Compound & Space group & Case & Theory & Remark & Result \\
\hline
clean In$_{0.5}$Ga$_{0.5}$As(110) slab & - & F atom (bonded to 2 In of the surface) of reacted ClF3 (split into Cl (on As and In), F (on Ga), F (on In) and F (on Ga and In)), adsorbate coverage of 0.69 per nm² & PBEsol ΔSCF on r²SCAN+rVV10 geometries & its lab check passed, but had no case like this; the alloy is an ordered stand-in; other products may be lower & core-level F 1s binding energy (from the vacuum level of the adsorbate-free surface, calibrated to one measured line) 688.86 eV \\
pristine Ag(111) & - & ordered monolayer of the phosphonic acid C6H2F5O3P (R-PO(OH)2 → RPO3H* + ½ H2, R = pentafluorophenyl), surface density 2.78 molecules per nm², 1 in each cell & rev-vdW-DF2 & this kind of calculation missed its lab check & monolayer thickness (from the uncoated surface's top atom to the molecules', not counting H) 7.8 Å \\
gas-phase dissociative ionization e⁻ + Hf(OMe)4(py) → Hf(OMe)3(py) + OCH3⁺ (rearranged) + 2 e⁻ & - & py: pyridine & ωB97M-V//ωB97X-D3(BJ) & not checked against measurements & thermochemical threshold energy at 0 K 11.52 eV \\
tetragonal SrTiO3 & I4/mcm & Cd on Ti's site, charge -1, spin 1/2, about C1 symmetry, nucleus: O with 1 Ti at 1.91 Å, 1 Cd at 2.22 Å and 2 Sr at 2.45 to 2.51 Å, 2.24 Å from the atom with the most spin & r²SCAN on HSE06 geometries & this charge is never the stable one; some of the distortion may be the host's own; in a test radical the isotropic part was over 25% off the all-electron value & isotropic ¹⁷O hyperfine coupling a -61.1 MHz; axial ¹⁷O hyperfine coupling b (A∥ = a + 2b) -63.7 MHz \\
Ni at the metal/ceramic-type coincidence boundary joining Rh(111) to the Si-terminated (111) face of 3C-SiC & - & Γ = 1/0.75 atoms/nm², 4:3 interface supercell, twisted by 30°, SiC lattice strained 0.7% and 0.7% & DFT (r2SCAN) & not checked against measurements; an idealized interface, with no sites tried inside the SiC; the conductor would break within itself first; includes a transfer of charge that parted faces wouldn't have & free-surface segregation energy from a substitutional site in bulk Rh (negative if bound) (solute on the SiC fracture surface) 0.04 eV \\
β-gallium oxide & C2/m & silver substituting for gallium, charge -1, spin 1/2, on the Ga site with 6 O at a mean 2.00 Å, about C1 symmetry, nucleus: Ga with 4 O at 1.81 to 1.87 Å, 3.29 Å from the atom with the most spin & r²SCAN on HSE06 geometries & the isotropic part lacks core polarization; in a test radical the isotropic part was over 25% off the all-electron value & isotropic ⁶⁹Ga hyperfine coupling a -14.3 MHz; axial ⁶⁹Ga hyperfine coupling b (A∥ = a + 2b) 1.34 MHz \\
fluorinated monoclinic HfO2(-111), with 18.3 F per nm² & - & one impact of a neutral 25 eV Ar atom, incident at 30° from the normal, on a line that passes 1.02 Å from F 1.2 Å above the top and 1.97 Å from F 1.0 Å above the top, slab at 0 K & r²SCAN molecular dynamics & not checked against measurements; one trajectory, not a mean & number of the slab's bonds left broken 0.00 \\
the gas-phase oxidative addition Mo(C6H6)(CO)2 + SiH2Cl2 → Mo(SiH2Cl)(C6H6)Cl(CO)2 & - & - & PBE0-D3(BJ)//ωB97X-D3(BJ) & the same calculation in ωB97M-V missed its lab check on activation energies; part of the path wasn't followed, so the barrier may be higher & activation enthalpy at 298 K (from separated reactants, singlet path) -58.8 kJ/mol \\
amorphous 1:2:1 indium-gallium-zinc oxide & - & O atom (bonded to 1 In and 2 Ga; 2.59 Å from the defect) at interstitial H (charge -1; as a hydroxyl; nearest metals Ga at 2.5 Å, Ga at 2.5 Å, Ga at 2.8 Å, In at 2.8 Å and In at 3.0 Å) & DFT (r2SCAN) & such values missed their lab check; a learned potential made the glass; it may ionize in a larger cell; metals trap two of the electrons, and in HSE06 such forms are almost never as stable as charge +1; includes a lasting rearrangement of the glass & quadrupole coupling C_Q of ¹⁷O 5.17 MHz; field-gradient asymmetry η 0.56 \\
an extra Nb atom in amorphous Ni60Nb40 & - & relaxed from the largest voids, mean over sites & DFT (r2SCAN) & a learned potential made the glass & Bader charge of Nb (at rest) 0.76 e; Bader volume of Nb (at rest) 14.3 Å³; magnetic moment of Nb (at rest) 0 μB; distance from Nb to its nearest atom (at rest) 2.44 Å \\
NH$_{2}$/NH-terminated β-Si$_{3}$N$_{4}$(0001) (6.0 NH$_{2}$ nm⁻², 6.0 NH nm⁻²) & - & band of the antisymmetric N-H stretch of weakly hydrogen-bonded NH2 bonded to Si (3 modes per cell) at the reacting site before the step N-H* + Ru(EtCp)(dmpd) → N-Ru(EtCp)* + Hdmpd (dmpd = 2,4-dimethylpentadienyl), in-plane cell area of 1.5 nm² & r²SCAN+rVV10 & such values missed their lab check in r2SCAN+rVV10 & harmonic wavenumber (intensity-weighted mean) 3600 cm-1; harmonic wavenumber with D in place of H 2654 cm-1 \\
titanium silicon carbide & P6$_{3}$/mmc & iron substituting for titanium, lowest-energy inequivalent site & PBEsol on r²SCAN geometries & - & magnetic moment of Fe 1.36 μB \\